Calculations on amorphous Hf85Al15 oxynitride with 22% N with DFT-r2SCAN (remark: a learned potential made the glass) yield a static dielectric constant of 19.6.
Calculations on a-Zr0.67Al0.33O0.752N0.722 with r2SCAN+rVV10 (remark: a learned potential made the glass) yield a density of 4.910 g/cm³, a Young's modulus of 158 GPa, a mean coordination of the cations of 5.33, a mean bond length of 2.082 Å and a formation energy of -2.50 eV/atom.
With r2SCAN+rVV10, we obtain for a-Ge47In19Se34 (remark: a learned potential made the glass) a density of 5.361 g/cm³, a Young's modulus of 47.7 GPa, a mean coordination of 3.57, a mean bond length of 2.588 Å and a formation energy of -0.159 eV/atom.
With DFT-r2SCAN, we obtain for a-As42Sb6Se52 (remark: a learned potential made the glass) a static dielectric constant of 11.7.